Computed values

## AuAgCs₂Te₂(112̄0) slab (space group P6̄m2), 4.7 Å film
DFT-PBEsol results
electron affinity: 1.90 eV

## GaAlAgPd₆ (space group Fmm2)
DFT-PBEsol results
volume: 14.6 Å³/atom